As measured, GaAs (phase not stated) has a band gap of 1.43 eV (low-temperature grown). wurtzite gallium(III) arsenide was studied in HSE06 hybrid DFT, where its calculated band gap equals 1.3 eV. Within r2SCAN+rVV10, NbO5V (110) [No. 75] is found to have a surface energy of 1.0 J/m². Within HSE06+D3, AsBrGaH [No. 156] is found to have a volume of 22 Å³ per atom. Within r2SCAN+rVV10, La3Ag3Bi4 [I-43d] is found to have a volume of 28 Å³ per atom. Within r2SCAN meta-GGA, GeNd3S2 (010) [No. 71] is found to have a surface energy of 0.7 J/m². Within r2SCANh, O4VW [No. 13] is found to have a volume of 11 Å³ per atom. LuSc5Au6Sb8 [I-4] was studied in r2SCAN+rVV10, where its density equals 9.54 g/cm³, its energy above competing phases equals 36 meV/atom and its cohesive energy equals 4.25 eV/atom. C3Lu4 [No. 220] (temperature: 300) was studied in r2SCAN meta-GGA, where its lattice thermal conductivity along c at 300 K by the Boltzmann equation in r2SCAN equals 5.25 W/(m K). Within HSE06 hybrid DFT, Mn6Sc2S9 [P-31m] is found to have a calculated least direct gap of 2.44 eV. Within r2SCAN meta-GGA, LiSrCu2Sb2 [P-3m1] is found to have a resistivity at 300 K of a square wire 8 nm wide in r2SCAN of 42.5 μΩ cm. The (11-3) surface of V3B8 [C2/m] was studied in DFT (PBEsol), where its work function equals 4.7 eV. Within the Bethe-Salpeter equation (on r2SCAN's bands, from G0W0's gap), antimony(III) phosphate [No. 11] (gap: G0W0) is found to have a calculated photon energy of the first bright exciton (counted from G0W0's gap) of 6.22 eV. ordered RbBr0.5Cl2.5 (11-20) [No. 166] was studied in r2SCAN+rVV10, where its surface energy equals 0.2 J/m². Within Boltzmann equation in r2SCAN+U, with Hg's mass set to 23, HgNiO2 [No. 166] (temperature: 300, mass of: Hg, mass: 23.0) (remark: without scattering by spins) is found to have a mean lattice thermal conductivity at 300 K by the Boltzmann equation in r2SCAN+U, with one element's mass changed of 24.09 W/(m K), a lattice thermal conductivity in its best direction at 300 K by the Boltzmann equation in r2SCAN+U, with one element's mass changed of 28.31 W/(m K), a lattice thermal conductivity in its worst direction at 300 K by the Boltzmann equation in r2SCAN+U, with one element's mass changed of 21.98 W/(m K), a ratio of the best direction's lattice thermal conductivity to the worst's at 300 K by the Boltzmann equation in r2SCAN+U, with one element's mass changed of 1.29, a mean lattice thermal conductivity with one isotope of each element at 300 K by the Boltzmann equation in r2SCAN+U, with one element's mass changed of 24.53 W/(m K) and a lattice thermal conductivity along a at 300 K by the Boltzmann equation in r2SCAN+U, with one element's mass changed of 21.98 W/(m K). Al3Ga3Zn5 [No. 160] was studied in r2SCAN meta-GGA, where its formation energy equals 0.1 eV per atom. lutetium tritelluride [No. 63] was studied in r2SCAN meta-GGA, where its density equals 7.72 g/cm³, its energy above competing phases equals 60 meV/atom, its cohesive energy equals 3.70 eV/atom and its states at Fermi level equals 0.21 per eV per atom.